Calculated properties

When NaLi5S6 (space group R32) is calculated with MVS, the calculated smallest direct gap is 1.245 eV.
When Ni3Au8 (space group C2/m) is calculated with r2SCAN, the volume is 15.7 Å³ per atom.
When Na2Sc2SbCl5 (space group I4/mmm) (at 1 GPa) is calculated with r2SCAN+D3(BJ), the lattice constant a is 5.481 Å, the lattice constant c is 16.29 Å, the density is 2.951 g/cm³, the mean distance to the nearest neighbour is 2.608 Å and the mean distance from the Sc site to its 6 nearest neighbours is 2.654 Å.
We ran rMS-RPBEl on VNiGa (space group P63/mmc) and found that its density of states within about 0.2 eV of the Fermi level is 0.992 states/eV per atom.
When Ta2O5 (space group C2/m) is calculated with rVV10, the mean distance from the Ta site to its first shell of neighbours is 1.964 Å.
When Ta2Co3NiSi4 (space group P-4m2) is calculated with vdW-DF-cx, the magnetic moment is 0.05 μB per atom.
We ran PET-OMat-S (machine-learned potential) on Zr2Nb2FeCo (space group P4212) and found that its shear modulus (Hill average) is 22.55 GPa, its Young's modulus (Hill average) is 64.19 GPa, its elastic constant C11 is 177.5 GPa, its elastic constant C12 is 154.4 GPa, its elastic constant C13 is 104.5 GPa and its elastic constant C33 is 182.3 GPa.
We ran HSE06 on BaCa2Zn11 (space group Immm) (+2.25% shear strain between [001] and [100]) and found that its calculated band gap is 0.00 eV.
When W2MoVTe8 (space group P3m1) (+0.75% biaxial strain in the (0001) plane) is calculated with r2SCAN+rVV10, the lattice constant a is 3.587 Å, the lattice constant c is 28.22 Å, the density is 8.108 g/cm³, the mean distance to the nearest neighbour is 2.726 Å, the shortest distance from Mo to its first shell of neighbours is 2.732 Å and the longest distance from Mo to its first shell of neighbours is 2.732 Å.
We ran PET-OMat-S (machine-learned potential) on Mg3Pt3Al2 (space group Immm) and found that its lowest optical phonon at the zone centre (negative if imaginary) is 76.17 cm⁻¹.
When Cd2YPt (space group Cmcm) is calculated with optB88-vdW (remark: doubtful: it includes the strain energy of another functional's geometry), the formation energy is -0.66 eV per atom.
When ordered Cd0.5Zn0.5Se (space group P4/mmm) is calculated with LDA, the density of states within about 0.2 eV of the Fermi level is 0.316 states/eV per atom and the mean Fermi velocity is 4.523 10⁵ m/s.
We ran rev-vdW-DF2 on Zr2GeBiTe2 (space group P-4m2) and found that its calculated band gap is 0.00 eV.
When InMnGe (space group P4/nmm) is calculated with r2SCAN (remark: doubtful), the lowest optical phonon at the zone centre (negative if imaginary) is 71.86 cm⁻¹.
When SnGe2Te3 (space group P21/m) is calculated with r2SCAN+rVV10, the formation energy is -0.09 eV per atom.
We ran PET-MAD-S 1.6 (machine-learned potential) on Ca3La3As2PS3 (space group Cm) and found that its formation energy is -2.08 eV per atom.
We ran HSE06 on Sr2UMgO6 (space group Fm-3m) and found that its volume is 13.8 Å³ per atom.
We ran HSE06 on VW3Se5Te3 (space group P3m1) and found that its density of states within about 0.4 eV of the Fermi level is 0.290 states/eV per atom, its spin polarisation near the Fermi level is 9.85 % and its largest spin moment on one atom is 1.846 μB.
We ran SCAN on Ta3B4 (space group Immm) and found that its density of states within about 0.2 eV of the Fermi level is 0.256 states/eV per atom.
We ran HSE12s on Nb3CrAl2C2 (space group P3m1) and found that its volume is 13.4 Å³ per atom.
We ran rev-vdW-DF2 on WTa2S2Se4 (space group Cm) and found that its density of states within about 0.2 eV of the Fermi level is 0.234 states/eV per atom.
We ran r2SCAN on InSbS3Se (space group P1) and found that its hole mass (harmonic mean over directions) is 1.046 m_e, its shear modulus (Hill average) is 8.10 GPa, its Young's modulus (Hill average) is 20.46 GPa, its Poisson's ratio (Hill average) is 0.262 and its longitudinal speed of sound in a polycrystal is 2.560 km/s.
We ran MACE-MPA-0 (machine-learned potential) on wolframite-type ScTaO4 (space group P2/c) and found that its formation energy is -3.37 eV per atom.
We ran r2SCAN on LaCaPS (space group R-3m) and found that its volume is 27.3 Å³ per atom.
When arsenopyrite-type RhSb2 (-1.2% uniaxial strain along [100]) is calculated with HSE06, the calculated smallest direct gap is 0.352 eV.
When Ir7Al (space group I4/mmm) (on the lattice of Ni7Al) is calculated with HSE06, the calculated band gap is 0.00 eV.
When C24H16N2 (space group P21/c) is calculated with DD-r2SCANH, the calculated band gap is 3.21 eV.
Measurements on SiP (Cmc21) find a formation enthalpy of -15 kcal/mol. We ran OFR2 on o-SiP (remark: doubtful: it includes the strain energy of another functional's geometry) and found that its formation energy is -0.15 eV per atom.
We ran PBEsol+DMFT on LaNiSb (space group P63/mmc) and found that its calculated band gap is 0.00 eV.
We ran r2SCAN on MgIr2Se6 (space group Cmmm) and found that its volume is 21.9 Å³ per atom.
We ran HSE06 on MgMo5Se8 (space group F-43m) and found that its calculated band gap is 0.84 eV.
We ran r2SCAN on HfFe2Ge (space group Fm-3m) (remark: doubtful) and found that its electron effective mass is 1.30 electron masses.